monoclinic Re2S3Se [No. 6] by HSE06+D3(BJ) -> mean atomic volume 17.2 Å³/atom
trigonal AlIn6GaN8 [No. 156] by PBEsol (remark: without LO-TO splitting) -> highest-frequency Γ mode without LO–TO splitting 739 cm-1
tetragonal Y2TiRh3 [No. 123] by r2SCAN -> room-temperature resistivity 27.6 μΩ cm
monoclinic Si3Ge [No. 12] by LDA -> formation energy from the elements 0.02 eV/atom
hexagonal BaCaAs2 [No. 187] by PET-OMat-S+D3(BJ) (machine-learned potential) (remark: without LO-TO splitting) -> highest-frequency Γ mode without LO–TO splitting 208 cm-1
tetragonal Ba2RuZnN [No. 123] by HSE06 -> bulk modulus K 59 GPa
hexagonal Hf4AlSnC2 [No. 187] by LDA -> formation energy from the elements -0.81 eV/atom
cubic PtAlGe [No. 216], in the PtAlSn lattice by HSE06 -> mean density of states in a window of roughly ±0.2 eV centred on EF 0.309 states/eV per atom, Fermi-surface average of vF 10.11 10⁵ m/s